Within PBEsol, AgInTe2O8 (C2/m) is found to have a formation energy of -0.9 eV/atom. CaLa2O4 (Fd-3m) was studied in r²SCAN+D3(BJ), where its formation energy equals -3.4 eV/atom. the Pt-Pd-Li-Ni compound Pt4Pd6LiNi (I4/mmm) was studied in PBEsol, where its formation energy equals -0.1 eV/atom. Within r2SCAN, IrPdGe4 (iridium palladium germanide) (P4/mmm) is found to have a formation energy of -0.2 eV/atom.